DFT results

[HSE06] SrAgP (P63/mmc), (11-20) surface, 8.7 Å film: avg. NN distance rNN = 2.681 Å, distance between the top and bottom atomic planes of the slab = 6.530 Å, shortest nearest-neighbor distance = 2.446 Å
[r²SCAN] Ca4Sr2Ba(11-20) slab (P3m1), t_film = 8.0 Å: avg. NN distance rNN = 3.990 Å, distance between the top and bottom atomic planes of the slab = 7.255 Å, shortest nearest-neighbor distance = 3.864 Å
[r²SCAN+D3(BJ)] GaSe (C2/m), sheet, 1 layer: avg. NN distance rNN = 2.437 Å, geometric thickness (center to center of the outermost atoms) = 5.229 Å, lattice parameter a = 3.753 Å, unit cell dimension b = 22.11 Å
[r²SCAN] PtCo5Mn6(001) slab (Immm), t_film = 6.1 Å: avg. NN distance rNN = 2.491 Å, distance between the top and bottom atomic planes of the slab = 4.203 Å, shortest nearest-neighbor distance = 2.458 Å
[HSE06+D3] In2TeSe (P63mc), free-standing 2D crystal, thickness of 2 layers: avg. NN distance rNN = 2.739 Å, geometric thickness (center to center of the outermost atoms) = 14.27 Å, mean interlayer d-spacing = 8.869 Å
[r²SCAN] PdRhBaSb2(100) slab (P4/nmm), t_film = 9.4 Å: avg. NN distance rNN = 2.753 Å, distance between the top and bottom atomic planes of the slab = 7.385 Å, shortest nearest-neighbor distance = 2.574 Å
[r²SCAN] InTi3S6(11-20) slab (R-3), t_film = 8.7 Å: avg. NN distance rNN = 2.396 Å, distance between the top and bottom atomic planes of the slab = 8.446 Å, shortest nearest-neighbor distance = 2.289 Å
[HSE06] ZnLiFrPo2(100) slab (I-4m2), t_film = 9.1 Å: avg. NN distance rNN = 2.975 Å, distance between the top and bottom atomic planes of the slab = 7.750 Å, shortest nearest-neighbor distance = 2.679 Å
[r²SCAN] Al3Cu3Pt4(11-20) slab (P3m1), t_film = 8.3 Å: avg. NN distance rNN = 2.483 Å, distance between the top and bottom atomic planes of the slab = 6.437 Å, shortest nearest-neighbor distance = 2.440 Å
[HSE06] BaGeP2(110) slab (I-42d), t_film = 5.1 Å: avg. NN distance rNN = 2.458 Å, distance between the top and bottom atomic planes of the slab = 3.425 Å, shortest nearest-neighbor distance = 2.170 Å
[PBEsol] AuPd2Ca3, slab cut parallel to the (110) plane, ca. 7 Å thick, outermost gold exchanged for copper: avg. NN distance rNN = 2.925 Å, geometric thickness (center to center of the outermost atoms) = 5.014 Å, minimum distance d_min from a substitution site to any atom in the rest of the slab = 2.880 Å
[r²SCAN] Ta2ZrSi2(100) slab (P4/mbm), t_film = 10.3 Å: avg. NN distance rNN = 2.565 Å, distance between the top and bottom atomic planes of the slab = 8.717 Å, shortest nearest-neighbor distance = 2.439 Å
[r²SCAN] LaNi2In (R-3m), (11-20) surface, 6.6 Å film: avg. NN distance rNN = 2.572 Å, distance between the top and bottom atomic planes of the slab = 4.673 Å, shortest nearest-neighbor distance = 2.483 Å
[r²SCAN] ScVO3 (Pnma), (001) surface, 7.5 Å film: avg. NN distance rNN = 1.968 Å, distance between the top and bottom atomic planes of the slab = 6.649 Å, shortest nearest-neighbor distance = 1.868 Å
[r²SCAN] tetragonal scheelite VBiO4(101) slab (I41/a), t_film = 14.0 Å: avg. NN distance rNN = 1.798 Å, distance between the top and bottom atomic planes of the slab = 13.10 Å, shortest nearest-neighbor distance = 1.649 Å
[HSE06] Bi2Te2Se(100) slab (P21/m), t_film = 12.3 Å: avg. NN distance rNN = 2.871 Å, distance between the top and bottom atomic planes of the slab = 11.29 Å, shortest nearest-neighbor distance = 2.743 Å
[HSE06] Cs2Rb2OAt2 (I4/mmm), (100) surface, 11.3 Å film: avg. NN distance rNN = 3.061 Å, distance between the top and bottom atomic planes of the slab = 8.912 Å, shortest nearest-neighbor distance = 2.673 Å
[PBEsol] PdLaGe2, slab cut parallel to the (001) plane, ca. 9 Å thick, outermost lanthanum exchanged for yttrium: avg. NN distance rNN = 2.637 Å, geometric thickness (center to center of the outermost atoms) = 6.755 Å, minimum distance d_min from a substitution site to any atom in the rest of the slab = 3.022 Å
[PBEsol] PaCl4(001) slab (I41/amd), t_film = 11.2 Å: avg. NN distance rNN = 2.632 Å, distance between the top and bottom atomic planes of the slab = 10.29 Å, shortest nearest-neighbor distance = 2.497 Å
[r²SCAN] Sn5BaTe6(010) slab (C2/m), t_film = 20.4 Å: avg. NN distance rNN = 3.073 Å, distance between the top and bottom atomic planes of the slab = 18.75 Å, shortest nearest-neighbor distance = 2.925 Å
[PBEsol] AlSiO3, slab cut parallel to the (10-10) plane, ~8 Å thick, indexed on the ordered crystal's axes, outermost O replaced by Se: avg. NN distance rNN = 1.837 Å, geometric thickness (center to center of the outermost atoms) = 8.365 Å, minimum distance d_min from a substitution site to any atom in the rest of the slab = 2.287 Å
[HSE06] Li3NbO4 (I4/mmm), (100) surface, 10.2 Å film: avg. NN distance rNN = 1.945 Å, distance between the top and bottom atomic planes of the slab = 9.373 Å, shortest nearest-neighbor distance = 1.828 Å
[r²SCAN] SrCaPdGa (Amm2), (010) surface, 10.9 Å film: avg. NN distance rNN = 2.807 Å, distance between the top and bottom atomic planes of the slab = 8.748 Å, shortest nearest-neighbor distance = 2.475 Å
[r²SCAN] Y2PTe(11-20) slab (P63/mmc), t_film = 8.1 Å: avg. NN distance rNN = 2.798 Å, distance between the top and bottom atomic planes of the slab = 6.718 Å, shortest nearest-neighbor distance = 2.699 Å
[PBEsol] Sn2Pd4La(100) slab (P42/mnm), t_film = 12.0 Å: avg. NN distance rNN = 2.659 Å, distance between the top and bottom atomic planes of the slab = 10.16 Å, shortest nearest-neighbor distance = 2.548 Å
[r²SCAN] CuPtLa2Mg4(010) slab (Amm2), t_film = 6.5 Å: avg. NN distance rNN = 2.757 Å, distance between the top and bottom atomic planes of the slab = 4.407 Å, shortest nearest-neighbor distance = 2.659 Å
[r²SCAN] Ag2Pt5Mg(100) slab (I4/mmm), t_film = 3.9 Å: avg. NN distance rNN = 2.682 Å, distance between the top and bottom atomic planes of the slab = 2.726 Å, shortest nearest-neighbor distance = 2.640 Å
[r²SCAN] TiV2N (P4/nmm), (100) surface, 7.5 Å film: avg. NN distance rNN = 2.085 Å, distance between the top and bottom atomic planes of the slab = 5.933 Å, shortest nearest-neighbor distance = 1.869 Å
[PBEsol] Hf4Se, slab cut parallel to the (100) plane, ca. 8 Å thick, outermost hafnium exchanged for zirconium: avg. NN distance rNN = 2.917 Å, geometric thickness (center to center of the outermost atoms) = 6.107 Å, minimum distance d_min from a substitution site to any atom in the rest of the slab = 2.947 Å
[PBEsol] SnPd2U2(100) slab (P4/mbm), t_film = 11.2 Å: avg. NN distance rNN = 2.804 Å, distance between the top and bottom atomic planes of the slab = 9.489 Å, shortest nearest-neighbor distance = 2.748 Å
[HSE06] TaZrN3(100) slab (Pnma), t_film = 5.7 Å: avg. NN distance rNN = 2.055 Å, distance between the top and bottom atomic planes of the slab = 4.589 Å, shortest nearest-neighbor distance = 1.928 Å
[r²SCAN] Mo2WTaC4(11-20) slab (P3m1), t_film = 4.4 Å: avg. NN distance rNN = 2.076 Å, distance between the top and bottom atomic planes of the slab = 2.840 Å, shortest nearest-neighbor distance = 2.022 Å